Crystal, Symmetry, Theory, Volume [Å³ per atom]
SrCa3Hf2Sn2O12, P-4, MACE-MPA-0 (machine-learned potential), 13.3